r2SCAN+rVV10 run on Si6C5Ge [Pmm2], neutral C vacancy (site 1 of 3), 48-atom cell finished: DOS within ~0.4 eV of EF = 0.081 states/eV per atom
PET-OMAD-S (machine-learned potential) run on TiSn₃S₄Se₄ [C2/m] finished: bulk modulus B0 = 36 GPa